amorphous Si3N4 with surface densities of 4.3 NH2 and 4.3 NH per nm², reaction [C5H8O2]H* + RuO4 → [C5H8O2]ORuO2(OH)* at a full inhibitor layer of pivalic acid (bound by tBuCOOH + NH2* → C5H9O2* + NH3; 3.4 per nm²), simulation cell cross-section 1.16 nm²
functional: r2SCAN+rVV10
remark: not checked against measurements; an unconfirmed saddle; its edge-sharing tetrahedra may be unusually reactive; one patch of a glass that a learned potential made; the slab has a lower form
transition-state energy (relative to the separated reactants): 0.93 eV